Simulation summary

rhombohedral W2SnMg4O12 [R-3] by r²SCAN -> net magnetic moment 0.00 μB/atom
zinc-blende HgSe [F-43m] by vdW-DF3-opt2 -> net magnetic moment 0.00 μB/atom
monoclinic Pt6FeMn3 [Cm] by r²SCAN (remark: the magnetic order is undecided) -> net magnetic moment 0.00 μB/atom
orthorhombic TiZrN [Pmmn] by r²SCAN -> net magnetic moment 0.00 μB/atom
monoclinic OsCoGd2B4 [P21/m] by r²SCAN -> net magnetic moment 1.64 μB/atom
tetragonal GaFe [P4/mmm] by r²SCAN -> net magnetic moment 0.00 μB/atom
rhombohedral Cd3Ag6As4Se9S3 [R3] by r²SCAN -> net magnetic moment 0.00 μB/atom
hexagonal Zr2Sc [P63/mmc] by r²SCAN -> net magnetic moment 0.00 μB/atom